Within r2SCAN on HSE06 geometries, Zn(Si) in 4H-SiC (4H polytype, charge +1, spin 3/2, on the hexagonal site of Si, about C3v symmetry, nucleus: C with 4 Si at 1.88 to 1.90 Å, 2.95 Å from the atom with the most spin, mean of 3 alike) (remark: in a test radical the isotropic part was over 25% off the all-electron value) is found to have an isotropic ¹³C hyperfine coupling a of 3.65 MHz and an axial ¹³C hyperfine coupling b (A∥ = a + 2b) of 1.66 MHz. Within r2SCAN+rVV10//rev-vdW-DF2, the decomposition of surface-bound COOH to surface-bound COH and oxygen adatom on Rh(111) (remark: the same calculation in rev-vdW-DF2 missed its lab check; the slab's lower magnetic state isn't used) is found to have an activation barrier from the adsorbed reactant of 1.59 eV. Within HSE, N(O)–V(O) in InGaZnO₄ (P2/m, #10) (Ga and Zn ordered in rows, charge 0, spin 1/2, on the O site with 2 Ga and 2 Zn at a mean 1.99 Å and the O site with 2 Ga and 2 Zn at a mean 2.03 Å, about C1 symmetry, nucleus: In with 6 O at 2.16 to 2.24 Å, 4.85 Å from the atom with the most spin) (remark: this charge is never the stable one; the isotropic part lacks core polarization) is found to have an isotropic ¹¹⁵In hyperfine coupling a of 41.2 MHz and an axial ¹¹⁵In hyperfine coupling b (A∥ = a + 2b) of 0.51 MHz. Within r²SCAN, Hf₀.₅Zr₀.₅O₂ (polar orthorhombic, Pca2_1) co-doped with Al on 3.12% and Ga on 3.12% of cation sites, with charge-compensating vacancies on 1.56% of the O sublattice (stress-free, one quasi-random Hf15Zr15AlGaO63 cell, single domain, axis 1 the long one and 3 along the polarization as counted from fluorite) (remark: not checked against measurements) is found to have a piezoelectric constant e33 of -1.20 C/m², a piezoelectric constant e31 of -1.90 C/m², a piezoelectric constant e32 of -1.58 C/m², a piezoelectric constant e15 of -0.31 C/m² and a piezoelectric constant e24 of 0.98 C/m². tetragonal (P42/nmc) ZrO2 with Si on 6.25% of the cation sites (clamped to the polar phase's (001) plane at -1% biaxial strain, in its own lowest orientation, one quasi-random Zr30Si2O64 cell) was studied in HSE06 on r2SCAN+rVV10 geometries (remark: not checked against measurements; the tetragonal cell is distorted, and is tetragonal only on average), where its theoretical band gap (counting any defect levels) equals 5.82 eV. Within r2SCAN+rVV10//rev-vdW-DF2, VP₂ (C2/m, #12) (remark: not checked against measurements) is found to have an energy of formation (from solid V and black phosphorus) of -0.69 eV per atom. cleavage of the AlCl₂–NH₂ bond in gas-phase AlCl₂(NH₂) was studied in CCSD(T)//ωB97X-D3(BJ) (remark: not checked against measurements), where its bond dissociation energy at 0 K equals 4.61 eV. Cu (single atom) / free-standing pristine 1L 1H-MoSe₂ was studied in RPBE on r2SCAN+rVV10 geometries (remark: the same calculation in r2SCAN+rVV10 missed its lab check), where its binding energy (at its deepest site, against the free atom, positive if bound) equals 0.68 eV and its energy relative to the free atom (at the transition state for passing through) equals 1.77 eV.